crystal  symmetry  case  method  remark  result
WNb₃SeTe₇  Cm, #8  Sb-on-Nb substitution (site 2 of 3), 1 of 9 replaced  optB88-vdW  doubtful: it includes the strain energy of another functional's geometry  substitution energy 2.80 eV
GaCo₃Ge₂  P6/mmm, #191  neutral Ge vacancy, 36-atom supercell, referenced to the pure elements  DFT (r2SCAN)  -  defect formation energy 1.98 eV